{"compound": "tetragonal Ag4TiTe4", "space_group": "#121", "method": "PBEsol", "heat of formation [eV/atom]": -0.2}
{"compound": "Ta2WMoN4", "space_group": "P3m1", "system": "P substituting for N (next to 6 Ta), 1 in 16", "method": "r2SCAN", "substitutional energy [eV]": 3.2}
{"compound": "Sc2CuAl", "space_group": "P4/mmm", "system": "neutral Cu vacancy, 32-atom cell, from the pure elements", "method": "HSE06", "remark": "doubtful: it includes the strain energy of another functional's geometry", "ΔE_f [eV]": 1.2}
{"compound": "tetragonal PdAuIn4", "space_group": "#123", "system": "neutral palladium antisite on the gold site, 24-atom cell, from the pure elements", "method": "HSE06", "remark": "doubtful: it includes the strain energy of another functional's geometry", "ΔE_f [eV]": -0.9}
{"compound": "hexagonal Ti4AlSiN2", "space_group": "#187", "method": "PBEsol", "heat of formation [eV/atom]": -1.3}
{"compound": "La4SnAsS2", "space_group": "P2/m", "system": "neutral H interstitial, 32-atom cell, from the pure elements", "method": "r2SCAN+SOC", "ΔE_f [eV]": -0.2}
{"compound": "monoclinic NbWCN", "space_group": "#8", "system": "neutral nitrogen vacancy (next to 1 Nb and 5 W), 24-atom cell, from the pure elements", "method": "r2SCAN", "ΔE_f [eV]": 4.1}
{"compound": "trigonal NbMo2CrN4", "space_group": "#156", "system": "nitrogen-site boron (next to 6 Mo), 1 in 16", "method": "r2SCAN", "unit-cell parameter a [Å]": 2.837, "lattice parameter c [Å]": 11.21, "average distance from the dopant site to its 6 nearest neighbors [Å]": 2.183, "ΔV/V (per-atom volumes) [%]": 0.791}
{"compound": "tetragonal BaScZn2(1 1 0) slab", "space_group": "#123", "system": "7.5 Å film", "method": "optB88-vdW", "work function φ [eV]": 1.8}
{"compound": "tetragonal Mg2Rh", "space_group": "#139", "system": "neutral magnesium vacancy, 27-atom cell, Mg-rich", "method": "TPSS", "remark": "doubtful: it includes the strain energy of another functional's geometry", "ΔE_f [eV]": 2.3}
{"compound": "TaRu2Ge", "system": "(100) film, about 8 Å thick (on the ordered crystal's own axes), with Cu for the outermost Ru", "method": "PBEsol", "density of states within about 0.2 eV of the Fermi energy [states/eV per atom]": 0.666}
{"compound": "monoclinic V5Pd", "space_group": "#12", "system": "vanadium-site chromium (site 2 of 3), 1 in 20", "method": "r2SCAN", "substitutional energy [eV]": 0.6}